DFT results

In the lab, Ga2O3 (C2/m) shows a band gap of 4.9 eV (direct). PBEsol+D3(BJ) predicts that monoclinic Ga2O3 has a calculated energy gap of 2.2 eV.
GGA-PBEsol gives a (010)-oriented surface of monoclinic ordered Mg0.25Cd0.25Zn0.5S in Cm, #8 (t_film = 7.8 Å) a CBM depth below vacuum of 3.7 eV.